TiSi2(131) surface step CH3N(ad) → CH3(ad) + N(ad) (Strukturbericht C54, Si/Ti-terminated, cell edges a < b < c) | rev-vdW-DF2 | C–N distance in the transition state, breaking bond: 2.06 Å | magnitude of the imaginary frequency at the transition state in the rigid-slab approximation: 497 cm^-1 | transition-state net Bader charge of the adsorbate: -1.64 e | zero-point energy correction to the forward activation energy: -0.14 eV
CNH2* → NH2* + C* on Al-terminated RuAl(100) | rev-vdW-DF2 | C–N distance in the transition state, breaking bond: 2.21 Å | magnitude of the imaginary frequency at the transition state in the rigid-slab approximation: 233 cm^-1 | transition-state net Bader charge of the adsorbate: -2.22 e | zero-point energy correction to the forward activation energy: -0.09 eV
splitting of surface-bound CH3NH2 into surface-bound CH3 and NH2 on the Si-terminated (210) face of TiSi (b shortest, a longest) | rev-vdW-DF2 | C–N distance in the transition state, breaking bond: 1.92 Å | magnitude of the imaginary frequency at the transition state in the rigid-slab approximation: 444 cm^-1 | transition-state net Bader charge of the adsorbate: -0.46 e | zero-point energy correction to the forward activation energy: -0.19 eV
loss of one N atom from adsorbed CH3N to the surface, forming CH3* and N*, on Al-terminated Al3Ti(110) | rev-vdW-DF2 | C–N distance in the transition state, breaking bond: 2.09 Å | magnitude of the imaginary frequency at the transition state in the rigid-slab approximation: 561 cm^-1 | transition-state net Bader charge of the adsorbate: -1.93 e | zero-point energy correction to the forward activation energy: -0.12 eV
the reaction CHC(CH)N* → CHCCH* + N* on Mo(111) | rev-vdW-DF2 | C–N distance in the transition state, breaking bond: 1.97 Å | magnitude of the imaginary frequency at the transition state in the rigid-slab approximation: 344 cm^-1 | transition-state net Bader charge of the adsorbate: -2.37 e | zero-point energy correction to the forward activation energy: -0.07 eV
the reaction CCN* → C2* + N* on Ir(211) | rev-vdW-DF2 | C–N distance in the transition state, breaking bond: 2.11 Å | magnitude of the imaginary frequency at the transition state in the rigid-slab approximation: 367 cm^-1 | transition-state net Bader charge of the adsorbate: -1.15 e | zero-point energy correction to the forward activation energy: -0.07 eV
loss of one N atom from adsorbed CH3C(CH2)(CH3)N to the surface, forming CH3C(CH2)CH3* and N*, on Si-terminated TaSi2(10-12) | rev-vdW-DF2 (remark: the surface itself rearranges; the barrier may be far too high, as the path may not begin at the reactant's lowest pose) | C–N distance in the transition state, breaking bond: 2.21 Å | magnitude of the imaginary frequency at the transition state in the rigid-slab approximation: 264 cm^-1 | transition-state net Bader charge of the adsorbate: -1.85 e | zero-point energy correction to the forward activation energy: -0.09 eV
decomposition of surface-bound CN into carbon and N adatoms on Ni(111) | rev-vdW-DF2 | C–N distance in the transition state, breaking bond: 1.88 Å | magnitude of the imaginary frequency at the transition state in the rigid-slab approximation: 507 cm^-1 | transition-state net Bader charge of the adsorbate: -1.07 e | zero-point energy correction to the forward activation energy: -0.04 eV
bond scission of adsorbed HCN that gives CH* and N* on ruthenium (10-15) | rev-vdW-DF2 | C–N distance in the transition state, breaking bond: 2.04 Å | magnitude of the imaginary frequency at the transition state in the rigid-slab approximation: 373 cm^-1 | transition-state net Bader charge of the adsorbate: -1.12 e | zero-point energy correction to the forward activation energy: -0.05 eV
the reaction CH3NH2* → CH3* + NH2* on Ni/Si-terminated NiSi(111) | rev-vdW-DF2 | C–N distance in the transition state, breaking bond: 2.56 Å | magnitude of the imaginary frequency at the transition state in the rigid-slab approximation: 197 cm^-1 | transition-state net Bader charge of the adsorbate: -0.59 e | zero-point energy correction to the forward activation energy: -0.25 eV
elementary step CHNH2* + * → NH2* + CH* on tetragonal MoSi2(112) with Si termination | rev-vdW-DF2 (remark: the surface itself rearranges) | C–N distance in the transition state, breaking bond: 2.04 Å | magnitude of the imaginary frequency at the transition state in the rigid-slab approximation: 406 cm^-1 | transition-state net Bader charge of the adsorbate: -1.72 e | zero-point energy correction to the forward activation energy: -0.06 eV
elementary step CH3C(CH2)NCCH2* + * → CH3C(CH2)N* + CH2C* on Si-terminated NiSi2(111) | rev-vdW-DF2 | C–N distance in the transition state, breaking bond: 2.29 Å | magnitude of the imaginary frequency at the transition state in the rigid-slab approximation: 203 cm^-1 | transition-state net Bader charge of the adsorbate: -2.50 e | zero-point energy correction to the forward activation energy: -0.07 eV
surface reaction CH2NH2_ads → CH2_ads + NH2_ads at the Al/Ir-terminated (110) surface of IrAl | rev-vdW-DF2 | C–N distance in the transition state, breaking bond: 2.10 Å | magnitude of the imaginary frequency at the transition state in the rigid-slab approximation: 312 cm^-1 | transition-state net Bader charge of the adsorbate: -0.47 e | zero-point energy correction to the forward activation energy: -0.11 eV
splitting of surface-bound CHNH into surface-bound CH and NH on the nitrogen-terminated (10-11) face of the epsilon phase of TaN | rev-vdW-DF2 | C–N distance in the transition state, breaking bond: 2.22 Å | magnitude of the imaginary frequency at the transition state in the rigid-slab approximation: 367 cm^-1 | transition-state net Bader charge of the adsorbate: -1.64 e | zero-point energy correction to the forward activation energy: -0.11 eV
the reaction CH3N* → CH3* + N* on Ni-terminated δ-Ni2Si(100) (axes b < a < c) | rev-vdW-DF2 | C–N distance in the transition state, breaking bond: 2.00 Å | magnitude of the imaginary frequency at the transition state in the rigid-slab approximation: 419 cm^-1 | transition-state net Bader charge of the adsorbate: -1.23 e | zero-point energy correction to the forward activation energy: -0.11 eV
the reaction CH3C(C)N* → CH3CC* + N* on Al/Ni-terminated NiAl(110) | rev-vdW-DF2 | C–N distance in the transition state, breaking bond: 2.08 Å | magnitude of the imaginary frequency at the transition state in the rigid-slab approximation: 413 cm^-1 | transition-state net Bader charge of the adsorbate: -2.45 e | zero-point energy correction to the forward activation energy: -0.08 eV